First-principles data

Formula  Case  Functional  Remark  Result
clean TiN(100)  reaction TiCl3* → TiCl2* + Cl* (further dissociation; following TiCl4 → TiCl3* + Cl*; the grafted Ti is bonded to one N of the surface), 1.16 nm² surface cell  rev-vdW-DF2//r2SCAN+rVV10  not checked against measurements  activation barrier 1.10 eV; reverse barrier 0.19 eV
dissociation of adsorbed MoCl4 into adsorbed MoCl3 and Cl on I-covered, Si-terminated tetragonal MoSi2(112) (5.6 I nm⁻²)  surface cell area 1.24 nm²  rev-vdW-DF2  the barrier may be too high, as the path starts above the reactants' lowest state; the saddle has no imaginary mode on a rigid slab; the surface itself rearranges; the layer rearranges into a higher form than its reference, and a lower one may exist; the search may have missed a lower arrangement of the layer  Mo-Cl distance in the transition state (breaking bond) 2.68 Å; net Bader charge on the adsorbate in the transition state -1.62 e; zero-point correction to the forward barrier 0.00 eV